Computed values

* MgCd(100) (space group Pmma, orthorhombic), MgCd-terminated, with MgCd beneath: r²SCAN work function 4.01 eV
* CuMgVO4(010) (space group Cmcm, orthorhombic), terminated by 2 O, with Cu beneath: r²SCAN outer atoms move out from slab middle (O) 0.04 Å
* Hf2ZrN4 (space group Cmcm), (001) surface, ending in half a plane of ZrN over N, from the bulk band edges: r²SCAN electron affinity 4.81 eV
* Al3BC3 (space group P63cm, hexagonal), substitutional Si impurity at the B site, Wyckoff position 4b at (1/3, 2/3, 0.26), growth conditions that minimize the defect formation energy: r2SCAN with HSE06 band edges (remark: further charges may be stable) formation energy with Fermi level at valence band top (charge +1) 1.63 eV, formation energy with Fermi level at valence band top (charge 0) 2.80 eV, formation energy with Fermi level at valence band top (charge -1) 3.93 eV, formation energy with Fermi level at valence band top (charge -2) 6.15 eV, formation energy with Fermi level at valence band top (charge -3) 8.41 eV
* La15GdO24 (space group C2), (21-1) surface, ending in O over 2 O and, on the other side, ending in 3 O over 3 O and 6 O: r²SCAN mean surface energy 0.76 J/m², filled surface states above valence top 0.39 eV, empty surface states below conduction bottom 0.34 eV, mean tensile surface stress averaged over directions 0.5 N/m
* 4H-SiC, B-P pair (B_Si–P_Si): HSE06 net spin moment (charge 0) 0 μB
* W2MoSe2S4 (space group P-6m2, hexagonal), substitutional F impurity at the Se site: r2SCAN+rVV10 with HSE06 band edges emission width at 300 K (hole capture at charge 0) 0.32 eV
* melilite-type Sr2ZnSi2O7, antisite Si on the Zn sublattice, growth conditions giving the lowest defect formation energy: r2SCAN with HSE06 band edges (remark: further charges may be stable) formation energy with Fermi level in mid gap -0.01 eV
* ErAsTe(102) (space group Pnma, orthorhombic), As-terminated, with Te, Te, As and Er beneath: r²SCAN work function 4.53 eV
* MnCo3(10-11) (space group P-6m2, hexagonal), Mn-terminated, with Co beneath: r²SCAN work function 4.10 eV
* CaReO4Cl·2H2O(110) (space group Cmcm, orthorhombic), O-terminated, with Cl beneath, from the bulk band edges: r²SCAN ionization energy 7.85 eV
* LaMg3Bi3 (space group R-3, rhombohedral), antisite La on the Mg sublattice: r2SCAN+rVV10 with HSE06 band edges zero phonon line (hole capture at charge 0) 0.70 eV, relaxation energy (hole capture at charge 0) 0.15 eV, mean phonon energy (hole capture at charge 0) 15 meV, lower bound on the Huang Rhys factor (hole capture at charge 0) 10.1, classical barrier to nonradiative capture (hole capture at charge 0) 0.51 eV, emission peak if radiative (hole capture at charge 0) 0.55 eV